Formula & Space group & Theory & Remark & θ$_{D}$^el [K] \\
\hline
LiCa3MgB3N6 & R-3m & PET-OMat-S (machine-learned potential) & - & 717.9 \\
trigonal CaLa$_{3}$Sn$_{2}$ & P$\bar{3}$m1 & PET-MAD-S 1.6 (machine-learned potential) & - & 191.1 \\
tetragonal CsRb$_{2}$TaO$_{8}$ & I$\bar{4}$2m & MACE-MPA-0 (machine-learned potential) & - & 243.2 \\
rhombohedral KRbSn$_{2}$O$_{3}$ & R$\bar{3}$m & r2SCAN & - & 274.1 \\
cubic Mg$_{3}$ZnSe$_{4}$ & Pm$\bar{3}$m & PBE & - & 353.4 \\
Ga3PAsSb & Imm2 & PET-OMAD-S (machine-learned potential) & - & 302.2 \\
monoclinic YInAlN$_{3}$ & Cm & PBE & - & 434.4 \\
monoclinic In$_{2}$Al$_{2}$As$_{3}$Sb & Pm & PBEsol & doubtful & 265.9 \\